Calculated properties

P63/mmc AuSn(10-10) on F-43m VFeSb(100)
functional: r2SCAN+rVV10
remark: this method failed a lab check: work of separation
W_sep: 1.93 J m⁻²

LaCu2(0001) [P6/mmm] grown on CuAl2(110) [I4/mcm]
functional: r2SCAN+rVV10
W_sep: 2.78 J m⁻²
shortest nearest-neighbor distance across the interface: 2.33 Å
work function difference (film minus the substrate): -0.18 eV

HfO2(010) [Pbca] grown on HfZrO4(001) [P21] [ferroelectric hafnia (100)]
functional: r2SCAN+rVV10
W_sep: 3.72 J m⁻²
shortest nearest-neighbor distance across the interface: 2.04 Å
interface dipole: -0.33 eV

Nb(110)–polar orthorhombic hafnia-type HfO2(100) interface
functional: r2SCAN+rVV10
remark: this method failed a lab check: a work of adhesion's change between two substrates
W_sep: 2.34 J m⁻²
adhesion work (no more than twice the surface energy of the metal): 2.34 J m⁻²
contact angle θ: 93 °

In(101) on Sn-ended Ti2SnC(0001) (211 MAX structure)
functional: r2SCAN+rVV10
W_sep: 1.43 J m⁻²
adhesion work (no more than twice the surface energy of the metal): 1.03 J m⁻²
contact angle θ: 0 °
interfacial distance: 2.80 Å

Ni(001)–PtSi(111) interface
functional: r2SCAN+rVV10
remark: this method failed its lab check
W_sep: 3.69 J m⁻²
adhesion work (no more than twice the surface energy of the metal): 3.69 J m⁻²
contact angle θ: 75 °

ZrRu(110) [Pm-3m] grown on Si2N2O(010) [Cmc21]
functional: r2SCAN+rVV10
remark: this method failed a lab check: work of separation
W_sep: 3.05 J m⁻²

LiTl(110) [Pm-3m] grown on Nb(110) [Im-3m]
functional: r2SCAN+rVV10
W_sep: 2.19 J m⁻²
shortest nearest-neighbor distance across the interface: 2.88 Å
work function difference (film minus the substrate): -1.04 eV